Calculated properties

clean, unfunctionalized surface of amorphous Al$_2$O$_3$, reaction [C6H6N]* + Ru(tmm)(CO)3 → [C6H6N]Ru(tmm)(CO)2* + CO (Ru(tmm)(CO)3 = tricarbonyl(trimethylenemethane)ruthenium) at a full inhibitor layer of aniline (bound by aniline → C6H6N* + H*; 2.7 per nm²), cell footprint 1.11 nm², gas pressure set to 10 Pa by transition-state theory on HSE06-D3(BJ)//r2SCAN+rVV10 (remark: not checked against measurements; an unconfirmed saddle; one patch of a glass that a learned potential made; with estimated vibrations) => log10 of the net rate per site in s⁻¹ at 150 °C, for this reaction in the absence of competing ones -14.5, log10 of the net rate per site in s⁻¹ at 250 °C, for this reaction in the absence of competing ones -11.6, log10 of the net rate per site in s⁻¹ at 350 °C, for this reaction in the absence of competing ones -9.6
clean Ru(0001) surface, reaction C4H11O3Si* + H2 → Si(nBu)(OH)3 + H* at a full inhibitor layer of butyltrihydroxysilane (bound by Si(nBu)(OH)3 → SiC4H11O3* + ½ H2; 5.1 per nm²), cell footprint 1.57 nm², gas pressure set to 10 Pa by transition-state theory on r2SCAN+rVV10 (remark: this method missed its lab check on layers' densities and losses; other bonds change too) => base-10 logarithm of the reverse rate coefficient in s⁻¹ at 250 °C 11.8, Arrhenius activation energy for desorption of the gaseous product at 250 °C 1.72 eV, log10 of the prefactor of desorption of the gaseous product in s⁻¹ at 250 °C 23.1, log10 of the rate coefficient for desorption of the gaseous product in s⁻¹ at 250 °C 6.6
amorphous SiO$_2$ with 4.1 OH/nm², bis(N,N'-diisopropylacetamidinato)manganese adsorbed on a full inhibitor layer of (dimethylamino)trimethylsilane (bound by SiMe3(NMe2) + H* → SiC3H9* + C2H7N; 2.8 per nm²), 1.45 nm² supercell by optB88-vdW//r2SCAN+rVV10 (remark: not checked against measurements; one patch of a glass that a learned potential made; the slab has a lower form) => adsorption energy for molecular (undissociated) adsorption, negative if favourable -1.29 eV
clean W(110) surface, (tert-butylimido)tris(dimethylamido)tantalum adsorbed on a full inhibitor layer of butanethiol (bound by BuSH → C4H9S* + ½ H2; 6.1 per nm²), less one molecule per cell,, 1.48 nm² supercell by rev-vdW-DF2//r2SCAN+rVV10 (remark: not checked against measurements; the reference layer relaxed to a lower form) => adsorption energy for molecular (undissociated) adsorption, negative if favourable -0.63 eV
bare TiN(100), reaction [CH3O3S]* + Ru(EtCp)2 → EtCp* + [CH3O3S]Ru(EtCp)* (Ru(EtCp)2 = bis(ethylcyclopentadienyl)ruthenium) at a full inhibitor layer of methanesulfonic acid (bound by MeSO3H → CH3SO3* + ½ H2; 5.6 per nm²), less one molecule per cell,, 1.78 nm² cell, gas at 10 Pa by transition-state theory on optB88-vdW//r2SCAN+rVV10 (remark: not checked against measurements; a lower path may exist; from a constrained structure, not a true saddle; with estimated vibrations) => activation energy of the reaction from the adsorbed state, from the local Arrhenius slope at 250 °C 7.22 eV, base-10 logarithm of the unimolecular rate constant from the adsorbed state in s⁻¹ at 250 °C -56.1, log10 of the reactive sticking coefficient at 250 °C -65.2
clean Cu(111) surface, reaction Ru(tmm)(CO)3 → Ru(tmm)(CO)2* + CO* (Ru(tmm)(CO)3 = tricarbonyl(trimethylenemethane)ruthenium) at a full inhibitor layer of butyltrihydroxysilane (bound by Si(nBu)(OH)3 → SiC4H11O3* + ½ H2; 5.4 per nm²), less one molecule per cell,, cell footprint 1.48 nm², gas pressure set to 10 Pa by transition-state theory on rev-vdW-DF2//r2SCAN+rVV10 (remark: not checked against measurements; a lower path may exist; a surface atom is drawn up, over an unknown barrier; from a constrained structure, not a true saddle; the final products' energy is unknown; the inhibitors move aside, over an unknown barrier; the reference layer relaxed to a lower form; with estimated vibrations) => log10 of the net rate per site in s⁻¹ at 150 °C, for this reaction in the absence of competing ones -48.0, log10 of the net rate per site in s⁻¹ at 250 °C, for this reaction in the absence of competing ones -39.1, log10 of the net rate per site in s⁻¹ at 350 °C, for this reaction in the absence of competing ones -32.9
hydroxylated wurtzite ZnO(0001), with 5.6 bridging OH per nm², HfCl4 adsorbed on a full inhibitor layer of (dimethylamino)trimethylsilane (bound by SiMe3(NMe2) + H* → SiC3H9* + C2H7N; 2.8 per nm²), 1.44 nm² cell, gas at 10 Pa by transition-state theory on r2SCAN+rVV10 (remark: not checked against measurements; it binds more strongly between the inhibitors; rates may be too high at low temperature; the polar slab has an unscreened field; with estimated vibrations) => log10 of the equilibrium fractional coverage of the molecular (non-dissociated) precursor state at 250 °C, ignoring its reactions -10.3
beta-Si$_3$N$_4$ (0001) with 6.0 OH and 6.0 NH groups per nm², (benzene)(1,3-cyclohexadiene)ruthenium adsorbed, cell footprint 1.50 nm², gas pressure set to 10 Pa by transition-state theory on ωB97M-V//r2SCAN+rVV10 (remark: not checked against measurements; the slab has a lower form) => log10 of the equilibrium fractional coverage of the molecular (non-dissociated) precursor state at 250 °C, ignoring its reactions -6.7